Q: What does transition-state theory on optB88-vdW//r2SCAN+rVV10 give for the reaction [C2H5S]* + HfCp(NMe2)3 → NMe2* + [C2H5S]Hf(C5H5)(NMe2)2 (HfCp(NMe2)3 = (cyclopentadienyl)tris(dimethylamido)hafnium) at a full inhibitor layer of ethanethiol (bound by EtSH → C2H5S* + ½ H2; 6.3 per nm²), less one molecule per cell, on bare Ru(0001) surface (surface cell area 1.57 nm², p = 10 Pa) (remark: not checked against measurements; from a constrained structure, not a true saddle; with estimated vibrations)?
A: The log10 of the rate constant of the reaction from the adsorbed state in s⁻¹ (250 °C) is -34.7.

Task: estimate the LDA result for a bilayer of α-In2Se3-type Ga2S3 (fourfold side down) midway between AbBcA BaAcB and AbBcA CbBaC stacking (sites lettered from the bottom, anions in capitals) (remark: not checked against measurements).
Answer: energy relative to AbBcA BaAcB stacking 15.97 meV per unit cell, interlayer spacing between the facing atomic planes 3.131 Å and electrostatic potential step (vacuum above minus below) -2950.2 mV

Q: What does HSE06 on r2SCAN geometries give for the recoil ejection of SiCl3 from the surface of (100) face of silicon, 2×1 reconstructed and covered with one hydrogen per dimer atom, after gaining 3.4 HCl units per square nanometer (SiCl₃ group with 1 Si–Si back-bond and its Si at 1.19 Å below the outermost atom, launched as a whole along the outward normal, 1.18 nm² surface cell, T = 0 K) (remark: the same calculation in r2SCAN missed its lab check on differences between elements' cohesive energies)?
A: The frozen-atom removal energy (to take neutral SiCl3 far away with every atom frozen) is 2.86 eV.

Task: estimate the DD-r2SCAN result for a Fᵢ center in low quartz (SiO₂) (lowest-energy configuration for each charge state) (remark: the supercell may bias an open shell's anisotropy; not checked against measurements).
Answer: lowest principal value of the elastic dipole (positive if it expands the crystal) (charge 0) 2.8 eV, middle principal value of the elastic dipole (positive if it expands the crystal) (charge 0) 6.1 eV and highest principal value of the elastic dipole (positive if it expands the crystal) (charge 0) 10.1 eV

Q: What does ωB97M-V//ωB97X-D3(BJ) give for the dissociation of IrCl(PF₃)₂⁺ into IrCl(PF₃) and PF₃⁺ in the gas phase (remark: not checked against measurements; includes a large, rough spin-orbit shift)?
A: The dissociation energy at 0 K is 4.85 eV.

Task: estimate the PBEsol (partly with r2SCAN force constants) + T-matrix and Boltzmann transport result for a Mn_Mg center in rock-salt MgO (charge state +2, 3 unpaired electrons, free-carrier scattering neglected) (remark: the same calculation in r2SCAN missed its lab check on dopants that give free carriers; the defect's scattering is probably a little low; leaves out scattering by the defect's spin or reorientation).
Answer: threshold defect concentration (lowering the lattice thermal conductivity at 300 K by 10%) 4.4e+19 cm⁻³ and threshold defect concentration (lowering the lattice thermal conductivity at 300 K by 50%) 7.8e+20 cm⁻³

Q: What does PBE0-D3(BJ)/SMD//B3LYP-D4 give for the solution-phase reaction HF + SiH₃Cl → HCl + SiH₃F (solvent: water) (1 molar in pure water, molecules treated as undissociated, explicit solvent omitted) (remark: checked against only a few measurements; the continuum hydrates HF too weakly)?
A: The Gibbs energy of reaction at 25 °C is -19.2 kJ/mol.

Q: What does ωB97X-D3(BJ) give for gaseous WF3(OH)⁺ (doublet, cation of: trifluoro(hydroxo)tungsten)?
A: The W-F distance (center to ligand) is 1.801 Å, the W-O distance is 1.790 Å, the smallest F-W-F angle is 99 degrees, the largest F-W-F angle is 129 degrees, the smallest F-W-O angle is 101 degrees and the largest F-W-O angle is 132 degrees.

Task: estimate the ωB97X-D3(BJ) result for the transition state of the gas-phase abstraction Nb((CH3)3CN)(N(CH3)2)3 + H → Nb((CH3)3CN)(CH3NCH2)(N(CH3)2)2 + H2 (S = 1/2 pathway).
Answer: magnitude of the imaginary frequency 1091 cm-1, total Hirshfeld charge on the first reactant's atoms 0.07 e and net spin population on the first reactant's atoms 0.48

Q: What does CCSD(T)//PBE0-D3(BJ) give for the gas-phase reaction GaH2(SiH3) → GaH + SiH4 (remark: not checked against measurements)?
A: The reaction enthalpy at 298 K is 64.5 kJ/mol.

Task: estimate the r2SCAN+rVV10//rev-vdW-DF2 result for C₂H₅* + O* -> C₂H₄* + OH* on Ni (111) (remark: not checked against measurements).
Answer: reaction energy (each species adsorbed separately) -0.29 eV

Q: What does HSE06 on r2SCAN+rVV10 geometries give for rock salt Al0.83Sc0.17N with Gd on 4.17% of the cation sites (stress-free, one quasi-random Al38Sc8Gd2N48 cell) (remark: this method missed its lab check; 4f levels left out)?
A: The calculated band gap (counting any defect levels) is 2.83 eV.

Q: What does r2SCAN+rVV10 give for the reaction Si-O + HF → Si-F + H-O of one molecule with one Si-O bond in amorphous Si₄₀O₇₀ cell representing SiOₓ at x = 1.75 (one scissile bond of 1.63 Å selected for a low-lying transition state, with 4 O around the target Si and 2 Si around the leaving O, whose other bond is at 119° to it) (remark: the glass is a bond-switching model)?
A: The calculated gap of the cell at Γ (before the molecule comes) is 5.02 eV and the calculated gap of the cell at Γ (with the molecule beside it, before it reacts) is 5.10 eV.

Task: estimate the PBEsol (partly with r2SCAN force constants) + T-matrix and Boltzmann transport result for a Pb_In center in ZB InP (defects of charge +1, ignoring scattering from mobile carriers) (remark: the same calculation in r2SCAN missed its lab check on dopants that give free carriers; the defect's scattering is probably a little low).
Answer: threshold defect concentration (lowering the lattice thermal conductivity at 300 K by 10%) 4e+18 cm⁻³ and threshold defect concentration (lowering the lattice thermal conductivity at 300 K by 50%) 9e+19 cm⁻³

Task: estimate the RPBE ΔSCF on r2SCAN+rVV10 geometries result for a surface W atom (bonded to H and 10 W; level with the adsorbate-free surface's top heavy atom) beside reacted B2H6 (split into BH3 (on W), BH2 (on W) and H (on W)) on bare W(110) (coverage 0.88 per nm²) (remark: its lab check passed, but had no case like this; other products may be lower).
Answer: core-level W 4f7/2 binding energy (from the Fermi level, calibrated to one measured line) 31.19 eV and core-level W 4f7/2 binding-energy shift (relative to the substrate's own line) -0.20 eV

Task: estimate the PBEsol result for Pd_4 on clean TiN(100) (without surface reaction) (remark: the same calculation in r2SCAN+rVV10 missed its lab check).
Answer: energy of the heaped or upright form less the flat-lying form -0.47 eV

Q: What does r2SCAN + T-matrix and Boltzmann transport give for Ba on Ga's site in wurtzite GaN (P63mc) (charge -1, no free-carrier scattering, 1e20 defects/cm³, averaged over directions) (remark: this method missed its lab check on dopants that give free carriers; the defect's scattering is probably a little low)?
A: The lattice thermal conductivity at 300 K (with only the defect's force-constant change) is 94.1 W/(m K).

Q: What does CCSD(T)//PBE0-D3(BJ) give for the gas-phase reaction GeF4(AsH3) → GeF4 + AsH3 (remark: not checked against measurements; a ligand is only loosely held)?
A: The bond dissociation enthalpy at 298 K is 4.5 kJ/mol.

Q: What does DD-r2SCAN give for a W_Ge center in rutile GeO₂ (lowest-energy configuration for each charge state) (remark: the supercell may bias an open shell's anisotropy; not checked against measurements)?
A: The lowest principal value of the elastic dipole (positive if it expands the crystal) (charge +1, Fermi level at the valence band top) is 7.8 eV, the middle principal value of the elastic dipole (positive if it expands the crystal) (charge +1, Fermi level at the valence band top) is 9.2 eV and the highest principal value of the elastic dipole (positive if it expands the crystal) (charge +1, Fermi level at the valence band top) is 17.9 eV.

Q: What does r2SCAN on r2SCAN+rVV10 geometries give for a surface Ir atom (bonded to 9 Ir, and to S of the adsorbate; 0.1 Å above the adsorbate-free surface's top heavy atom; one of 2 alike) beside reacted SOCl2 (split into OS (on Ir) and 2 × Cl (on Ir)) on pristine Ir(111) (surface coverage 0.98 nm⁻²) (remark: other products may be lower)?
A: The Bader charge of Ir (ground state) is -0.01 e, the Bader charge of Ir (with the core hole, counting its charge) is -0.16 e and the range of the initial-state Ir 4f7/2 shifts over the like atoms (highest less lowest) is 0.08 eV.

Task: estimate the LAK on r2SCAN geometries result for an O atom (bonded to 2 In and 1 Ga; 2.58 Å from the defect) at interstitial H (charge -1; as H on metal; nearest metals In at 1.8 Å, Ga at 2.0 Å, Ga at 2.6 Å, Zn at 2.8 Å and In at 3.4 Å) in a-InGaZnO (In:Ga:Zn = 5:1:3) (remark: such values missed their lab check; a learned potential made the glass; usually not the lowest form at this charge).
Answer: quadrupole coupling C_Q of ¹⁷O 5.90 MHz

Q: What does LAK on r2SCAN geometries give for an O atom (bonded to 4 Zn; 3.73 Å from the defect) at an O vacancy (charge +2; the missing O was bonded to 4 Zn; nearest metals Zn at 1.7 Å, Zn at 2.1 Å, Zn at 2.9 Å, Zn at 2.9 Å and Zn at 3.0 Å) in amorphous In-Zn mixed oxide with a molar In-to-Zn ratio of 1:5 (remark: such values missed their lab check; a learned potential made the glass)?
A: The quadrupole coupling C_Q of ¹⁷O is -1.67 MHz.

Q: What does r2SCAN on HSE06 geometries give for a P_O center in β-Ga₂O₃ (charge +2, spin 1/2, on the O site with 3 Ga at a mean 1.91 Å, about C1 symmetry, nucleus: Ga with 5 O at 1.92 to 2.09 Å and 1 P at 2.38 Å, 2.38 Å from the atom with the most spin) (remark: this charge is never the stable one)?
A: The quadrupole coupling eQVzz/h of ⁶⁹Ga is -16.4 MHz and the net spin on the atom (in its Voronoi cell) is 0.039 electrons.

Q: What does PBE0-D3(BJ)//ωB97X-D3(BJ) give for the gas-phase dissociation iBu → CH3CH(CH)CH3 + H (parent molecule: isobutyl radical) (remark: not checked against measurements)?
A: The bond dissociation energy at 0 K is 4.49 eV.